* amorphous InGaZnO$_4$, O atom (bonded to 1 In, 1 Ga and 1 Zn; 1.66 Å from the defect) at interstitial H (charge -1; as a hydroxyl; nearest metals Zn at 2.3 Å, Ga at 2.5 Å, Zn at 2.8 Å, Ga at 2.9 Å and Ga at 3.2 Å): DFT-r2SCAN (remark: such values missed their lab check; a learned potential made the glass; it may ionize in a larger cell; metals trap two of the electrons, and in HSE06 such forms are almost never as stable as charge +1; includes a lasting rearrangement of the glass) ¹⁷O quadrupolar coupling constant C_Q 3.16 MHz, quadrupolar asymmetry 0.43
* MgO(111) after surface hydroxylation, with 13.1 OH/nm² in bridging positions, O atom (bonded to O of the surface; accepting 2 H bonds from O) of adsorbed atomic O, 1.09 nm⁻² coverage: r²SCAN+rVV10 (remark: at best metastable, as a reacted form is lower) distance from O to the surface O atom it is bonded to 1.50 angstrom, shortest d(H···A) of the accepted O–H···A hydrogen bonds 1.90 angstrom, height relative to the topmost heavy atom of the surface before adsorption 1.5 angstrom
* cubic diamond (C), substitutional Ag impurity (Ag$_\text{C}$), global-minimum configuration found for each charge state: DFT-HSE06 (remark: the spin is unsure) transition level ε(0/1-) measured from the VBM 3.37 eV, pressure coefficient of the (0/-1) transition level relative to the valence band maximum 3 meV/GPa, pressure coefficient of the (0/-1) transition level relative to the conduction band, as depth below the CBM 2 meV/GPa
* zinc-blende GaAs (F-43m), Mg migration by the interstitial mechanism, path: the lowest for long-range travel, charge +2: DFT-HSE06 diffusion barrier 0.86 eV